Simulation summary

rock-salt MgS (Fm-3m, No. 225)
functional: HISS
remark: doubtful: it includes the strain energy of another functional's geometry
energy difference ΔE with respect to the zincblende phase: -22.06 meV per atom

cobalt nitride CoN (P63mc, No. 186)
functional: MACE-MPA-0 (machine-learned potential)
energy difference ΔE with respect to the zincblende phase: 62.25 meV per atom